DFT results

bond scission in adsorbed SiHSiH to give 2 SiH* on Ru(10-11)
functional: harmonic transition-state theory on RPBE//rev-vdW-DF2
remark: an adsorbate has partly split
log10 of the forward rate constant in s⁻¹ (200 °C): 5.0
log10 of the forward rate constant in s⁻¹ (300 °C): 6.4
log10 of the forward rate constant in s⁻¹ (400 °C): 7.3

bond scission of adsorbed CHCO that gives CHC* and O* on molybdenum (111)
functional: harmonic transition-state theory on rev-vdW-DF2
remark: this method missed its lab check on barriers
log10 of the forward rate constant in s⁻¹ (200 °C): 5.3
log10 of the forward rate constant in s⁻¹ (300 °C): 6.7
log10 of the forward rate constant in s⁻¹ (400 °C): 7.7
log10 of the backward rate constant in s⁻¹ (300 °C, per site at unit coverages): -3.3

the reaction Co(CO)(NO)* → Co(NO)* + CO* on Co/Si-terminated CoSi(100) precovered with 15.4 Si per nm², 1.17 nm² cell
functional: harmonic transition-state theory on optB88-vdW//rev-vdW-DF2
remark: the same calculation in rev-vdW-DF2 missed its lab check on clean surfaces' barriers; the surface itself rearranges; the layer rearranges into a higher form than its reference, and a lower one may exist
log10 of the forward rate constant in s⁻¹ (200 °C): 1.7
log10 of the forward rate constant in s⁻¹ (300 °C): 4.1
log10 of the forward rate constant in s⁻¹ (400 °C): 5.8

bond scission of adsorbed SiHCl that gives SiH* and Cl* on rhodium (111)
functional: harmonic transition-state theory on RPBE//rev-vdW-DF2
log10 of the forward rate constant in s⁻¹ (200 °C): 11.2
log10 of the forward rate constant in s⁻¹ (300 °C): 11.5
log10 of the forward rate constant in s⁻¹ (400 °C): 11.7
log10 of the backward rate constant in s⁻¹ (300 °C, per site at unit coverages): 9.2

reaction chd* → cyclo[CH2CHCHCHCHCH]* + H* on Si-terminated C49-TiSi2(021) (axes a < c < b), chd: 1,3-cyclohexadiene
functional: harmonic transition-state theory on optB88-vdW//rev-vdW-DF2
remark: the same calculation in rev-vdW-DF2 missed its lab check on barriers
log10 of the forward rate constant in s⁻¹ (200 °C): 4.3
log10 of the forward rate constant in s⁻¹ (300 °C): 5.9
log10 of the forward rate constant in s⁻¹ (400 °C): 7.0
log10 of the reaction probability per collision from the gas (300 °C): -1.0

bond scission of adsorbed CH2OH that gives CHOH* and H* on iridium (211)
functional: harmonic transition-state theory on r2SCAN+rVV10//rev-vdW-DF2
remark: the same calculation in rev-vdW-DF2 missed its lab check on barriers; no saddle, as the path falls straight to the products
log10 of the forward rate constant in s⁻¹ (200 °C): 12.0
log10 of the forward rate constant in s⁻¹ (300 °C): 12.1
log10 of the forward rate constant in s⁻¹ (400 °C): 12.2
log10 of the backward rate constant in s⁻¹ (300 °C, per site at unit coverages): 5.5

reaction AlH2(Me-amd)* → AlH2* + Me-amd* on Al-terminated RuAl(100), Me-amd: N,N'-dimethylacetamidinate
functional: harmonic transition-state theory on RPBE//rev-vdW-DF2
remark: the saddle is mainly another motion than the bond's breaking
log10 of the forward rate constant in s⁻¹ (200 °C): 5.9
log10 of the forward rate constant in s⁻¹ (300 °C): 7.1
log10 of the forward rate constant in s⁻¹ (400 °C): 7.9
log10 of the backward rate constant in s⁻¹ (300 °C, per site at unit coverages): 5.5
log10 of the reaction probability per collision from the gas (300 °C): -2.0

CH2CCCCH2* → CH2CCCCH* + H* on Co/Si-terminated CoSi2(110)
functional: harmonic transition-state theory on r2SCAN+rVV10//rev-vdW-DF2
remark: the same calculation in rev-vdW-DF2 missed its lab check on barriers
log10 of the forward rate constant in s⁻¹ (200 °C): 8.0
log10 of the forward rate constant in s⁻¹ (300 °C): 8.8
log10 of the forward rate constant in s⁻¹ (400 °C): 9.4
log10 of the backward rate constant in s⁻¹ (300 °C, per site at unit coverages): 8.4
log10 of the reaction probability per collision from the gas (300 °C): 0.0

the reaction NH* → H* + N* on Mo/N-terminated β-Mo2N(001)
functional: harmonic transition-state theory on rev-vdW-DF2
remark: this method missed its lab check on barriers
log10 of the forward rate constant in s⁻¹ (200 °C): 2.9
log10 of the forward rate constant in s⁻¹ (300 °C): 4.7
log10 of the forward rate constant in s⁻¹ (400 °C): 6.0
log10 of the backward rate constant in s⁻¹ (300 °C, per site at unit coverages): 2.5